Computed values

compound; space group; method; volume [Å³ per atom]
tetragonal Pu3Ga; P4mm; PET-OMat-S (machine-learned potential); 20.9